the reaction MoHCp2* → MoH(Cp)* + (Cp)* on Mo(111) by rev-vdW-DF2 → modulus of the imaginary harmonic frequency of the transition structure on a rigid slab 105 cm-1, net Bader charge of the adsorbate at the transition state -1.43 e, ZPE(TS) − ZPE(reactant state) -0.09 eV